DFT results

| Compound | Symmetry | Theory | Result |
|---|---|---|---|
| Be3BPON4 | P21 | r²SCAN+rVV10 | density 3.26 g/cm³; energy above competing phases 56 meV/atom; cohesive energy 5.92 eV/atom |
| ordered W0.5Mo0.5Re | Fm-3m, No. 225 | DFT (LDA) | density 18.26 g/cm³; energy above competing phases 114 meV/atom; states at Fermi level 0.90 per eV per atom |
| WPN | P-6m2, No. 187 | hybrid DFT (HSE06) | density 10.42 g/cm³; energy above competing phases 81 meV/atom |
| NiSnF8 | Imm2, No. 44 | r²SCAN+rVV10 | density 4.61 g/cm³; energy above competing phases 39 meV/atom; cohesive energy 3.65 eV/atom |
| RaSiC3 | P6/mmm, No. 191 | DFT (r2SCAN) | density 5.61 g/cm³; energy above competing phases 34 meV/atom; cohesive energy 5.95 eV/atom; states at Fermi level 0.35 per eV per atom |
| TcAlGe | C2/c | DFT (r2SCAN) | density 7.71 g/cm³; cohesive energy 4.95 eV/atom |
| LaSc7In8F48 | R3, No. 146 | r²SCAN0 | density 3.69 g/cm³; energy above competing phases 19 meV/atom |
| Zr4AgC2 | P63/mmc, No. 194 | DFT (r2SCAN) | density 6.77 g/cm³; cohesive energy 6.43 eV/atom; states at Fermi level 0.514 per eV per atom |